DFT results

gas-phase dipolar dissociation e⁻ + TaH → Ta⁺ + H⁻ + e⁻ by PBE0-D3(BJ)//ωB97X-D3(BJ) (remark: not checked against measurements; includes a large, rough spin-orbit shift; a ground state's spin is unsure; an atom's spin-orbit lowering may be too small) → thermochemical threshold energy at 0 K 9.13 eV
dissociative ionization of gaseous RuI(CO)3 to RuI(CO)2⁺ + CO + 2e⁻ by electron impact by PBE0-D3(BJ)//ωB97X-D3(BJ) (remark: not checked against measurements) → thermochemical threshold energy at 0 K 9.84 eV
dissociative ionization channel e⁻ + Mg(OAc) → OAc⁺ + Mg + 2e⁻ (gas phase, rearranged cation) by B2GP-PLYP-D3(BJ)//ωB97X-D3(BJ) (remark: not checked against measurements) → thermochemical threshold energy at 0 K 11.26 eV
the gas-phase dissociative ionization e⁻ + TaCl2Br2 → TaCl2Br⁺ + Br + 2 e⁻ by B2GP-PLYP-D3(BJ)//ωB97X-D3(BJ) (remark: not checked against measurements) → thermochemical threshold energy at 0 K 11.21 eV
the gas-phase dissociative electron attachment e⁻ + HCO → CH + O⁻ by CCSD(T)//ωB97X-D3(BJ) (remark: not checked against measurements) → thermochemical threshold energy at 0 K 6.77 eV
gas-phase dissociative electron attachment e⁻ + SiH2(PMe3) → SiH(PMe3) + H⁻ by ωB97M-V//ωB97X-D3(BJ) (remark: not checked against measurements) → thermochemical threshold energy at 0 K 2.51 eV
gas-phase ion-pair formation e⁻ + Cu(NMe2)2 → Cu(NMe2)⁺ + NMe2⁻ + e⁻ by ωB97M-V//ωB97X-D3(BJ) (remark: not checked against measurements; a structure keeps a stray imaginary mode) → thermochemical threshold energy at 0 K 8.66 eV
the gas-phase dissociative electron attachment e⁻ + MnF2 → MnF + F⁻ by CCSD(T)//ωB97X-D3(BJ) (remark: not checked against measurements) → thermochemical threshold energy at 0 K 2.25 eV
gas-phase DEA reaction OsO3F2 + e⁻ → OsO3F + F⁻ by B2GP-PLYP-D3(BJ)//ωB97X-D3(BJ) (remark: not checked against measurements) → thermochemical threshold energy at 0 K 0.19 eV
the gas-phase ion-pair formation e⁻ + CHF2CF2 → C2F4⁺ + H⁻ + e⁻, parent molecule: 1,1,2,2-tetrafluoroethyl radical by CCSD(T)//ωB97X-D3(BJ) (remark: not checked against measurements) → thermochemical threshold energy at 0 K 11.44 eV
the gas-phase dissociative electron attachment e⁻ + MoH2Cl → MoHCl + H⁻ by PBE0-D3(BJ)//ωB97X-D3(BJ) (remark: not checked against measurements) → thermochemical threshold energy at 0 K 1.78 eV
gas-phase ion-pair formation e⁻ + BF3(NCMe) → BF3⁻ + MeCN⁺ + e⁻, NCMe: acetonitrile by ωB97M-V//ωB97X-D3(BJ) (remark: not checked against measurements) → thermochemical threshold energy at 0 K 12.76 eV
gas-phase dissociative ionization e⁻ + Rh(acac)(CO) → Rh(acac) + CO⁺ + 2 e⁻, acac: acetylacetonato by B2GP-PLYP-D3(BJ)//ωB97X-D3(BJ) (remark: not checked against measurements; a ground state's spin is unsure) → thermochemical threshold energy at 0 K 16.54 eV
gas-phase dissociative ionization e⁻ + SnCp(OH) → SnCp⁺ + OH + 2 e⁻ by CCSD(T)//ωB97X-D3(BJ) (remark: not checked against measurements) → thermochemical threshold energy at 0 K 9.18 eV
gas-phase ion-pair formation e⁻ + GaMe(nPr) → GaMe⁺ + nPr⁻ + e⁻ by r2SCAN-D4//ωB97X-D3(BJ) (remark: not checked against measurements) → thermochemical threshold energy at 0 K 9.16 eV
gas-phase EI fragmentation pathway OsOF3 + e⁻ → OsF3 + O⁺ + 2e⁻ by B2GP-PLYP-D3(BJ)//ωB97X-D3(BJ) (remark: not checked against measurements) → thermochemical threshold energy at 0 K 19.23 eV
gas-phase dissociative ionization e⁻ + Nb(O)Me → NbMe⁺ + O + 2 e⁻ by PBE0-D3(BJ)//ωB97X-D3(BJ) (remark: not checked against measurements) → thermochemical threshold energy at 0 K 14.11 eV
gas-phase ion-pair formation e⁻ + Mg(tBu)Cl → MgCl⁻ + tBu⁺ + e⁻ by ωB97M-V//ωB97X-D3(BJ) (remark: not checked against measurements) → thermochemical threshold energy at 0 K 7.09 eV
the gas-phase dissociative electron attachment e⁻ + CuCl(CO) → Cu(CO) + Cl⁻ by PBE0-D3(BJ)//ωB97X-D3(BJ) (remark: not checked against measurements) → thermochemical threshold energy at 0 K 1.38 eV
gas-phase EI fragmentation pathway GeH2F + e⁻ → GeH2 + F⁺ + 2e⁻ by ωB97M-V//ωB97X-D3(BJ) (remark: not checked against measurements) → thermochemical threshold energy at 0 K 21.57 eV
gas-phase dissociative ionization e⁻ + GaH3(NMe3) → GaH3⁺ (as loosely held pieces) + NMe3 + 2 e⁻ by CCSD(T)//ωB97X-D3(BJ) (remark: not checked against measurements) → thermochemical threshold energy at 0 K 11.44 eV
gas-phase dissociative electron attachment e⁻ + Si(nPr)(OMe)2 → Si(nPr)(OMe) + OCH3⁻ by CCSD(T)//ωB97X-D3(BJ) (remark: not checked against measurements) → thermochemical threshold energy at 0 K 1.84 eV
ion-pair production in the gas phase (e + RuF4 → RuF3⁺ + F⁻ + e) by r2SCAN-D4//ωB97X-D3(BJ) (remark: not checked against measurements; a ground state's spin is unsure) → thermochemical threshold energy at 0 K 11.02 eV
ion-pair production in the gas phase (e + SO2Br → SOBr⁺ + O⁻ + e) by r2SCAN-D4//ωB97X-D3(BJ) (remark: not checked against measurements) → thermochemical threshold energy at 0 K 11.86 eV
dissociative electron attachment to gas-phase AlH2(OSiH3) yielding AlH(OSiH3)⁻ + H by PBE0-D3(BJ)//ωB97X-D3(BJ) (remark: not checked against measurements) → thermochemical threshold energy at 0 K 2.11 eV
the gas-phase dissociative electron attachment e⁻ + ZrH2F2 → ZrHF2 + H⁻ by r2SCAN-D4//ωB97X-D3(BJ) (remark: not checked against measurements) → thermochemical threshold energy at 0 K 2.38 eV
electron-impact cracking of SnS2 gas to SnS⁺ + S + 2e⁻ by PBE0-D3(BJ)//ωB97X-D3(BJ) (remark: not checked against measurements) → thermochemical threshold energy at 0 K 11.54 eV
the gas-phase dissociative electron attachment e⁻ + ClOF → ClO + F⁻ by B2GP-PLYP-D3(BJ)//ωB97X-D3(BJ) (remark: not checked against measurements) → thermochemical threshold energy at 0 K -1.83 eV
the gas-phase dissociative electron attachment e⁻ + AcOH → OAc + H⁻, parent molecule: acetic acid by B2GP-PLYP-D3(BJ)//ωB97X-D3(BJ) (remark: not checked against measurements) → thermochemical threshold energy at 0 K 4.01 eV
the gas-phase dissociative ionization e⁻ + GeF2 → GeF + F⁺ + 2 e⁻ by CCSD(T)//ωB97X-D3(BJ) (remark: not checked against measurements) → thermochemical threshold energy at 0 K 22.99 eV
dissociative electron attachment to gas-phase C2HF5 yielding CF3CHF⁻ + F, parent molecule: pentafluoroethane by CCSD(T)//ωB97X-D3(BJ) (remark: not checked against measurements) → thermochemical threshold energy at 0 K 3.56 eV
gas-phase dissociative ionization e⁻ + SiH2(nBu) → SiH(nBu)⁺ + H + 2 e⁻ by ωB97M-V//ωB97X-D3(BJ) (remark: not checked against measurements) → thermochemical threshold energy at 0 K 10.29 eV